Calculated properties

1. hydroxylated monoclinic HfO2(-111), with 2.3 terminal OH and 2.3 bridging OH per nm², surface Hf atom (bonded to 6 O, and to N of the adsorbate; 1.8 Å below the adsorbate-free surface's top heavy atom) beside the adsorbed product of the step O-Hf(NEtMe)3* → O-HfH(NEtMe)2* + MeN=CHMe (earlier: Hf(NEtMe)4 binds at O-H and loses NEtMe as HNEtMe), coverage 0.76 per nm²: HSE06 ΔSCF on r2SCAN+rVV10 geometries (remark: its lab check passed, but had no case like this; its calibration, in a metal, may not carry over; the product may have lower forms; less sure for a transition metal in a compound) Hf 4f7/2 binding energy (referenced to the vacuum level of the adsorbate-free surface, calibrated to one measured line) 21.37 eV